First-principles data

## CaGeBr4 [C2/m]
r2SCAN+rVV10 results
volume: 30.6 Å³ per atom

## CsLiPdF6 [P312]
r²SCAN results
volume: 17.5 Å³ per atom